DFT results

pristine (010) facet of Pnma NiSi (smallest lattice constant b), surface Si atom (bonded to 4 Ni and Si, and to Cl of the adsorbate; 0.1 Å above the adsorbate-free surface's top heavy atom) beside reacted SiMe2Cl2 (split into C2H6ClSi (on Ni and Si) and Cl (on Si)), at a coverage of 0.89/nm²
functional: r2SCAN+rVV10
remark: the thin slab distorts; the surface is metastable, as it has a lower form; other products may be lower
shortest bond length Si-Ni: 2.26 Å
longest bond length Si-Ni: 2.44 Å
bond length Si-Si: 2.47 Å
bond length Si-Cl (to the adsorbate): 2.11 Å